Li2TaNbO6 (No. 146) | GGA-PBE | directionally averaged hole effective mass (harmonic mean): 1.831 mₑ
ScRuPd (No. 74) | GGA-PBEsol (remark: doubtful: it includes the strain energy of another functional's geometry) | formation energy from the elements: -0.45 eV per atom
bcc rubidium, +1% uniaxial deformation along [001] | RPBE | DOS within ~0.2 eV of E_F: 0.928 states/eV per atom | Fermi-surface average of v_F: 7.402 10⁵ m/s | energy relative to the unstrained structure: -0.060 meV atom⁻¹ | stress along the uniaxial loading direction (positive for tension): -0.009 GPa
Ni3Hg2Ga (No. 123), +0.75% uniaxial deformation along [110] | LDA | DOS within ~0.2 eV of E_F: 0.574 states/eV per atom
TiFePt2Ni4 (No. 47) | LDA | net magnetization: 0.59 μ_B/atom
CaMnO3 (Pnma) | GGA-PBE (remark: not the ground state) | net magnetization: 0.60 μ_B/atom
scandium antimonide (No. 225), lattice fixed to that of ScSe | GGA-PBE | C44: 17.26 GPa | ħω_p (directional average): 3.700 eV | orientation-averaged ρλ product: 28.20 10⁻¹⁶ Ω m² | Poisson's ratio (Voigt–Reuss–Hill average): 0.347
HfGe2TiO8 (No. 12), (010) plane strained biaxially by +1% | HSE06 | theoretical band-gap energy: 3.08 eV
In2GaAlN4 (No. 156), (11-20) plane strained biaxially by +0.5% | GFN1-xTB (tight binding) | volume per atom: 15.0 A^3/atom
Sc2CoSiP4 (No. 187) | PET-OMat-S (machine-learned potential) (remark: without LO-TO splitting) | top zone-centre optical mode: 504 1/cm
Cu2PbPAs (P4mm), at 8 GPa | GGA-PBE | theoretical band-gap energy: 0.00 eV
hexagonal-diamond germanium (No. 194), (0001) plane strained biaxially by +2.4% | SevenNet-l3i5 (machine-learned potential) | lowest zone-centre optic mode frequency (negative when imaginary): 66.93 1/cm